DFT (r2SCAN) gives SrRh2O4 (space group Pnma) a net magnetic moment of 0.00 μB per atom.

r2SCAN+rVV10 gives Cs2SnCl4 (space group I4/mmm) a net magnetic moment of 0.00 μB per atom.

DFT (r2SCAN) gives CaZrSb (space group P4/nmm, #129) a net magnetic moment of 0.00 μB per atom.

r2SCAN+D4 gives C16H20B2N2 (space group P-1) a net magnetic moment of 0.00 μB per atom.

DFT (r2SCAN) gives Li₂SnS₂ (space group P3̄m1, #164) a net magnetic moment of 0.00 μB per atom.

HSEsol predicts that Sr3Ca2YAlSn5O18 (space group P21/m) has a net magnetic moment of 0.00 μB per atom.

DFT (r2SCAN) gives Lu₃AlO₆ (space group Ia3̄, #206) a net magnetic moment of 0.00 μB per atom.

r2SCAN+rVV10 predicts that YIn₁₁N₁₂ (space group P3m1, #156) has a net magnetic moment of 0.00 μB per atom.

DFT (r2SCAN) gives Zr3Nb5Cu4 (space group P4/mmm) (remark: the magnetic order is undecided) a net magnetic moment of 0.04 μB per atom.

r2SCAN+rVV10 predicts that Li₄Tl(CN₂)₂(NH₂) (space group Cmm2, #35) has a net magnetic moment of 0.00 μB per atom.

r2SCAN+U gives CaV₂O₄ (space group P2/c, #13) a net magnetic moment of 0.00 μB per atom.

DFT (r2SCAN) predicts that Sc₄SiSe₃ (space group I4/mmm, #139) has a net magnetic moment of 0.00 μB per atom.

DFT (r2SCAN) gives LaMgTaO₅ (space group P4/nmm, #129) a net magnetic moment of 0.00 μB per atom.

r2SCAN+U predicts that CaV₂O₆ (space group P2/c, #13) has a net magnetic moment of 0.00 μB per atom.

r2SCAN+rVV10 gives BaLaInSe₄ (space group P2₁, #4) a net magnetic moment of 0.00 μB per atom.

DFT (r2SCAN) predicts that PtTiO₄ (space group I4₁md, #109) has a net magnetic moment of 0.00 μB per atom.

DFT (PBEsol) gives LuPd₂Cu₂ (space group Cmmm, #65) a net magnetic moment of 0.00 μB per atom.

r2SCAN+U predicts that Mg₂FeNb₂O₈ (space group C2/c, #15) (remark: the magnetic order is undecided) has a net magnetic moment of 0.31 μB per atom.

r2SCAN+rVV10 gives Hg₄SiSe₆ (space group C222, #21) a net magnetic moment of 0.00 μB per atom.

DFT (r2SCAN) predicts that Lu₄Mo₅Re₃ (space group R3̄m, #166) has a net magnetic moment of 0.00 μB per atom.

DFT (r2SCAN) predicts that K2In2As3 (space group C2/m) has a net magnetic moment of 0.00 μB per atom.

r2SCANh predicts that YWN₃ (space group Pna2₁, #33) has a net magnetic moment of 0.00 μB per atom.

r2SCAN+rVV10 gives WBSe₃ (space group P3̄m1, #164) a net magnetic moment of 0.00 μB per atom.

r2SCAN+rVV10 predicts that 2H-MoS₂ has a net magnetic moment of 0.00 μB per atom.

DFT (PBEsol) predicts that ZnAl₅ (space group P6₃/mmc, #194) has a net magnetic moment of 0.00 μB per atom.

r2SCAN+rVV10 gives Te (space group Pm-3m) a net magnetic moment of 0.00 μB per atom.

DFT (r2SCAN) predicts that Ti₆AlC₄ (space group Cmcm, #63) has a net magnetic moment of 0.00 μB per atom.

r2SCAN+rVV10 gives WSeS (space group P-3m1) a net magnetic moment of 0.00 μB per atom.

hybrid DFT (HSE06) gives W₅MoTe₁₂ (space group P6̄2m, #189) a net magnetic moment of 0.00 μB per atom.

r2SCAN+rVV10 predicts that VO₂F (space group Pmmn, #59) has a net magnetic moment of 0.00 μB per atom.

MS2 gives ZrSnO3 (space group R-3) a net magnetic moment of 0.00 μB per atom.

DFT (r2SCAN) gives Mo2Be2C3 (space group P63/mmc) a net magnetic moment of 0.00 μB per atom.